inverse Heusler Mn2CoAl(1 1 0) slab (F-43m, No. 216), film thickness 8.0 Å
functional: SCAN
maximum atom-resolved spin moment: 3.755 μ_B

SiC (Amm2, No. 38), neutral point defect v_Si (next to 3 C), 32-atom supercell at +3% equibiaxial strain in (001) of the ordered lattice, silicon-rich environment
functional: PW91
remark: doubtful: it includes the strain energy of another functional's geometry
formation energy: 4.31 eV

SnGe7 (Pmm2), neutral Ge-on-Sn antisite, 32-atom cell, Sn-rich
functional: DFT (LDA)
remark: doubtful: it includes the strain energy of another functional's geometry
formation energy: 0.05 eV

ferroelectric LiTaO3(11-20) slab (R3c, No. 161), film thickness 7.7 Å
functional: PET-OMat-S (machine-learned potential)
surface energy σ: 1.26 J/m^2

TiNb3Ru6Al2(10-10) slab (P-3m1, No. 164), film thickness 3.8 Å
functional: DFT (PBEsol)
surface energy σ: 2.94 J/m^2

ordered InP0.2As0.8(11-20) slab (R3m, No. 160), film thickness 4.3 Å
functional: DFT (PBE)
IP: 5.16 eV

SrHBr (P4/nmm, No. 129)
functional: DFT (r2SCAN)
hole eff. mass (directional harmonic avg.): 0.778 m_0

HfZr3O8 (Amm2), Sn substituting for Zr (site 1 of 2), 1 in 6
functional: SevenNet-l3i5+D3(BJ) (machine-learned potential)
substitution energy E_sub: 5.34 eV